DFT results

AgCu6In [P-6m2] by r²SCAN => D_calc 9.339 g/cm^3, nearest-neighbor distance averaged over all atoms 2.582 Å, a-axis length 5.366 Å, lattice parameter c 4.306 Å, average distance from the Ag site to its 12 nearest neighbors 2.689 Å
Hg2Pt2Ga [Immm] by r²SCAN => D_calc 15.10 g/cm^3, nearest-neighbor distance averaged over all atoms 2.651 Å, a-axis length 3.991 Å, lattice parameter b 5.590 Å, lattice parameter c 8.490 Å, average distance from the Hg site to its 15 nearest neighbors 3.213 Å